Simulation summary

* transition state of the gas-phase ligand metathesis of RhCl(CO)₂ with BH₃ yielding RhH(CO)₂ and BH₂Cl, 2-step reaction in the singlet state, step 2: ωB97X-D3(BJ) Rh–Cl distance (bond broken in the reaction) 2.70 angstrom, Rh-Cl Mayer bond order (bond broken by the reaction) 0.23, B–H distance (bond broken in the reaction) 1.38 angstrom, B-H Mayer bond order (bond broken by the reaction) 0.54, distance between the Rh and H atoms that become bonded in the reaction 1.72 angstrom, Mayer bond order of the Rh–H bond formed in the reaction 0.37
* initially clean InP(110) with 0.7 adsorbed HF molecules per nm², 1.47 nm² supercell: r2SCAN+rVV10 broken back-bond count per simulation cell 0.0
* FSG (SiOF) with 7 at.% F (modeled as Si₃₆F₈O₆₈), reaction Si-O + H2 → Si-H + H-O of one molecule with one Si-O bond, at one 1.62 Å bond picked for a low transition state, with the attacked Si bonded to 1 F and 3 O, and the leaving O to 2 Si at an angle of 135° to the bond, before the molecule comes: r2SCAN+rVV10 (remark: the glass is a bond-switching model) q_Bader(attacked Si) 3.28 e, leaving O Bader charge -1.63 e
* the reaction Al(CH3)2* + TaBr5* → Al(CH3)2Br* + TaBr4* on Al-terminated Al3Ta(110): optB88-vdW//rev-vdW-DF2 (remark: this method puts whole depositions too far uphill) ΔE of reaction with adsorbates at infinite separation -1.50 eV
* SiOCN glass (H atomic fraction 11%, model stoichiometry Si₄₀O₄₀N₁₈C₁₀H₁₄), one NO molecule, most stable location in one simulation box, center-to-nearest-atom distance in undisturbed glass: 2.84 Å, shortest contact: O···H 2.57 Å: r2SCAN on r2SCAN+rVV10 geometries (remark: not checked against measurements; the glass is a bond-switching model; the search can miss sites where the gas takes an electron or reacts) insertion energy (from the gas phase, negative when bound) -0.15 eV
* Ru (space group P6₃/mmc), substitutional Ga impurity (GaRu): r2SCAN + defect scattering theory orientationally averaged specific residual resistivity (dilute limit) 7.12 μΩ cm per at.%, residual resistivity increase per at.% of defects along [100], dilute limit 7.57 μΩ cm per at.%, specific residual resistivity along the c axis (dilute limit) 6.23 μΩ cm per at.%
* the aqueous reaction H2O + SiHF(OH)2 → SiF(OH)3 + H2, undissociated molecules at 1 mol/L in pure water, no explicit solvent: ωB97M-V/C-PCM//B3LYP-D4 (remark: checked against only a few measurements) Gibbs free energy change for the reaction at 25 °C -94.3 kJ/mol
* initially bare bixbyite In2O3(111), after replacing 10.1 O per nm² by S, 1.78 nm² supercell: r2SCAN+rVV10 (remark: a rebuilt layer, which a real surface needn't reach) ⟨q_Bader⟩ before modification, surface In sites taking up 1 added S 1.94 e, q_In from Bader analysis, averaged over surface In with 1 bonded added S, after modification 1.84 e, average initial length of the In–O back bonds left unbroken by the modification, for surface In atoms that bond to 1 added S 2.197 angstrom, average backbond length to O after the modification for surface In bound to 1 of the added S (intact backbonds only) 2.193 angstrom
* α-quartz SiO₂ (space group P3₂21), Se incorporated on the O sublattice (SeO), charge +1, spin 1/2, about C1 symmetry, nucleus: O with 2 Si at 1.62 to 1.63 Å, 3.25 Å from the atom with the most spin: PBEsol on HSE06 geometries ¹⁷O A_iso -9.48 MHz, electron–nuclear dipolar coupling constant T for ¹⁷O (A∥ = A_iso + 2T) -3.53 MHz, ¹⁷O quadrupole coupling constant -4.96 MHz, Voronoi spin population of the atom 0.029 electrons
* the C40 NbSi2(0001) / 3.3 O atoms per nm² / C40 NbSi2(0001) junction, listed from the bottom up, close-packed rows parallel: r2SCAN meta-GGA (remark: this method missed its lab check; an idealized interface; the parted faces rebuild; it has moments that may be an artifact; a lower structure may exist) W_sep at the weakest cut 3.02 J m⁻²
* clean (101̄0) face of Al₀.₂₅Ga₀.₇₅N, reaction NH3(g) → NH2* + H* (dissociative adsorption; NH2 goes to the Ga atom and H to the N atom) at two bonded surface atoms (bare Ga and bare N), 1.29 nm² supercell: ωB97M-V//r2SCAN+rVV10 (remark: not checked against measurements; one random arrangement of the alloy) reaction energy ΔE, separated reactants → product -2.19 eV
* process CH₃C(O)OOH + SiF₃(SiH₃) → CH₃COOH + SiF₃(OSiH₃) in the aqueous phase, 1 M in pure H2O, no dissociation, no explicit solvent waters: LC-ωPBE-D3(BJ)/SMD//B3LYP-D4 (remark: checked against only a few measurements) Gibbs free energy change for the reaction at 25 °C -527.6 kJ/mol
* reaction Mo(C6H6)2* → Mo(cyclo[CCHCHCHCHCH])(C6H6)* + H* on Mo(110) precovered with 4.6 O per nm², supercell area of 1.75 nm²: harmonic transition-state theory on r2SCAN+rVV10//rev-vdW-DF2 (remark: the same calculation in rev-vdW-DF2 missed its lab check on clean surfaces' barriers; may be too fast, as any rise to the separated fragments isn't counted) log10 k_fwd (s⁻¹) at 200 °C 6.5, log10 k_fwd (s⁻¹) at 300 °C 7.7, log10 k_fwd (s⁻¹) at 400 °C 8.5
* amorphous Ga-Zn oxide (Ga:Zn = 1:2), Zn atom (neighbours O at 1.89, 1.90, 2.06, 2.22 and 2.39 Å; nearest metal Ga at 2.75 Å; 2.97 Å from the defect) at interstitial H (charge 0; as H on metal; nearest metals Zn at 1.7 Å, Zn at 1.9 Å, Zn at 2.9 Å, Zn at 3.0 Å and Ga at 3.1 Å): HSE06 on r2SCAN geometries (remark: a learned potential made the glass; the isotropic part lacks core polarization; this form is never the stable one in HSE06) isotropic HFCC of ⁶⁷Zn -8.9 MHz, zinc-67 principal hyperfine parameter A of smallest magnitude -8.3 MHz, intermediate-magnitude principal value of the ⁶⁷Zn hyperfine tensor -8.6 MHz, zinc-67 principal hyperfine parameter A of largest magnitude -9.9 MHz
* Al₂O₃ (space group R3̄c), mode I cleavage on (112̄0), α-Al2O3 structure type, two oxygen-terminated surfaces, bulk layer spacing 0.54 Å at the cut: r2SCAN meta-GGA (remark: not checked against measurements) relaxed W_sep (1×1 cell, total for the two surfaces) 4.58 J m⁻², unrelaxed work of separation (both surfaces combined) 6.07 J m⁻², ideal cleavage strength (rigid separation) 49.7 GPa, crack opening at the maximum of the traction–separation curve 0.45 angstrom, unrelaxed cleavage energy per broken bond 1.69 eV
* pristine (110) facet of W, ordered monolayer of the alcohol C18H38O (R-OH → RO* + ½ H2, R = octadecyl), molecules packed at 4.72 per nm², 1 to a cell: rev-vdW-DF2 (remark: this kind of calculation missed its lab check) height of the monolayer's topmost atom above that of the uncoated surface, excluding hydrogen atoms 20.6 angstrom
* B-Ta2O5 (space group C2/c), Si on Ta's site: DD-RSH-CAM (remark: this method missed its lab check) (+3/-1) charge transition level above the VBM 2.49 eV, (+3/-1) charge transition level below the CBM 3.16 eV
* reaction Ni(tmeda)(C2H5)Cl* → Ni(tmeda)Cl* + C2H5* on Al/Ni-terminated NiAl(110), tmeda: tetramethylethylenediamine: harmonic transition-state theory on rev-vdW-DF2 (remark: this method missed its lab check on barriers) log10 k_fwd (s⁻¹) at 200 °C 3.7, log10 k_fwd (s⁻¹) at 300 °C 5.3, log10 k_fwd (s⁻¹) at 400 °C 6.4, log10 of the backward rate constant in site⁻¹ s⁻¹ at 300 °C and unit coverages -2.6
* the reaction CH3NCH* → CH3NC* + H* on Cu(111): harmonic transition-state theory on r2SCAN+rVV10//rev-vdW-DF2 (remark: the same calculation in rev-vdW-DF2 missed its lab check on barriers) log10 k_fwd (s⁻¹) at 200 °C 4.9, log10 k_fwd (s⁻¹) at 300 °C 6.5, log10 k_fwd (s⁻¹) at 400 °C 7.6, log10 of the backward rate constant in site⁻¹ s⁻¹ at 300 °C and unit coverages 4.7
* near-interface dangling-bond defect on a Si atom bonded to three other Si atoms, in HfO₂/SiO₂ on (001) silicon, in the silicon, 0.6 Å away from interface 1 with SiO₂, top (001) face: HSE06 hybrid DFT (remark: one site in one model; this method missed its lab check) isotropic hyperfine coupling constant A_iso of the 29Si nucleus with the most spin density, charge state 0 -263.8 MHz
* SiFI₃* → SiFI₂* + I* on Ru/Si-terminated RuSi(110) with the CsCl structure: harmonic transition-state theory on rev-vdW-DF2 (remark: this method missed its lab check on barriers; the saddle is mainly another motion than the bond's breaking) log10 k_fwd (s⁻¹) at 200 °C 12.1, log10 k_fwd (s⁻¹) at 300 °C 12.2, log10 k_fwd (s⁻¹) at 400 °C 12.3, log10 of the backward rate constant in site⁻¹ s⁻¹ at 300 °C and unit coverages -5.8, log10 of the reactive sticking probability at 300 °C 0.0
* polar Pca2₁ HfO₂ containing Gd on 6.25% of cation sites together with compensating O-site vacancies on 1.56% of O sites, film orientation (111), biaxial strain +1%, alloy model: one Hf₃₀Gd₂O₆₃ SQS, domain state: single, tensor axes: 1 = long axis, 3 = P direction from the fluorite reference: r2SCAN+rVV10 (remark: not checked against measurements) C11 351 GPa, C22 385 GPa, C33 381 GPa, C23 121 GPa, C13 101 GPa, C12 133 GPa
* InGaZnO₄ (amorphous), O atom (bonded to 2 Ga and 1 Zn; 3.67 Å from the defect) at an O vacancy holding one H (charge -1; as H on metal; the missing O was bonded to 2 Ga and 2 Zn; nearest metals Zn at 2.0 Å, Ga at 2.0 Å, Zn at 2.0 Å, Ga at 2.4 Å and Zn at 3.3 Å): r2SCAN meta-GGA (remark: such values missed their lab check; a learned potential made the glass; metals trap two of the electrons, and in HSE06 such forms are almost never as stable as charge +1) ¹⁷O quadrupolar coupling constant C_Q 4.60 MHz, asymmetry ηQ of the quadrupole coupling tensor 0.58
* amorphous Si₃N₄ surface with 4.3 NH₂ nm⁻² and 4.3 NH nm⁻², (2,4-dimethylpentadienyl)(ethylcyclopentadienyl)ruthenium adsorbed, surface cell area 1.16 nm²: r2SCAN+rVV10 (remark: not checked against measurements; one patch of a glass that a learned potential made; the slab has a lower form) adsorption energy for molecular (undissociated) adsorption, negative if favourable -0.96 eV
* non-crystalline In-Zn oxide of metal composition In:Zn = 2:1, O atom (bonded to 4 In; 2.69 Å from the defect) at an O vacancy holding two H (charge +2; as one H on metal and a hydroxyl; the missing O was bonded to 4 In; nearest metals In at 2.1 Å, In at 2.2 Å, In at 2.7 Å, In at 3.1 Å and In at 3.5 Å): r2SCAN meta-GGA (remark: not checked against measurements; a learned potential made the glass; without the cell's charged background, about 0.2 eV higher per unit of positive charge; with the core hole its sign may differ) O 1s binding energy shift in the initial-state approximation, relative to the O mean in the pristine film -0.33 eV, O 1s BE shift (initial state only, same atom, defective minus pristine) 0.14 eV
* oxygen vacancy near the a-Al₂O₃/a-SiO₂ interface, 1.2 Å from interface 1 in a-Al₂O₃, coordinated by 3 Al: HISS (remark: one site in one model; a metastable level in HSE06; a nearby site is lower; a lower state of another sort isn't counted; includes a wider rearrangement of the stack; a lower structure may be missing; the same calculation in HSE06 missed its lab check) Et − Ev (+2/+1), a-Al₂O₃ 4.41 eV
* vacancy-compensated Sc-doped Hf₀.₅Zr₀.₅O₂ (monoclinic, P21/c) with 6.25% Sc on cation sites and 1.56% vacancies on O sites, in-plane cell vectors of the polar phase's (001) plane scaled by +1% biaxial strain, own orientation of lowest energy, one special quasi-random Hf₁₅Zr₁₅Sc₂O₆₃ cell: r2SCAN+rVV10 (remark: not checked against measurements) minimum pseudocubic lattice parameter 5.090 angstrom, bpc (apc ≤ bpc ≤ cpc) 5.231 angstrom, largest pseudocubic lattice parameter 5.293 angstrom
* TaN (space group P6̄m2), one C atom captured by the Ta monovacancy, C next to 1 N, host N displaced off the lattice sites, including the vacancy's formation, C taken from CH4 with release of H2, removed Ta referred to the pure element: RPBE on rescaled r2SCAN geometries (remark: not checked against measurements) solution energy without ZPE correction 7.28 eV, ZPE-corrected solution energy (ZPE from r2SCAN) 6.76 eV
* F on O's site in amorphous In-Ga-Zn oxide (In:Ga:Zn = 1:1:2), at an O site originally bonded to Ga at 1.86 Å, Ga at 1.88 Å, Zn at 1.99 Å, Fermi level at the conduction band minimum, against ½F2 and ½O2: DD-PBE0 (remark: a learned potential made the glass; not checked against measurements; one site in one model; the ion has left its site, so it's more like an interstitial near a neutral vacancy; includes a lasting rearrangement of the glass) energy of formation for charge state -1 0.08 eV
* Mg-doped wurtzite ZnO with Mg on 16.7% of cation sites, (0001) film, -3% biaxial strain, one Zn₄₀Mg₈O₄₈ SQS: DFT-LDA (remark: not checked against measurements) vL along c at constant D 7.39 km s⁻¹
* SiHOH(ads) → OH(ads) + SiH(ads) on Mo₅Si₃(110) with Si termination: rev-vdW-DF2 (remark: not checked against measurements) ΔE of reaction with adsorbates at infinite separation 0.07 eV
* interfacial Si dangling bond with two Si and one O neighbours at SiO₂ on Si₀.₇₅Ge₀.₂₅(001) coherently strained to Si, 0.7 Å into the Si0.75Ge0.25 from interface 2, total charge 0, reaction: Si• + H2O → Si-OH + H: r2SCAN meta-GGA (remark: one path at one site in one model; the released atom ends up bonded, not free; not checked against measurements) relative energy of the initial state (zero: separated neutral dangling bond and H₂O gas molecule) 0.82 eV, energy at the top of the minimum-energy path relative to the unreacted neutral dangling bond and isolated H₂O 0.90 eV, EFS relative to neutral DB + H₂O(g) -0.28 eV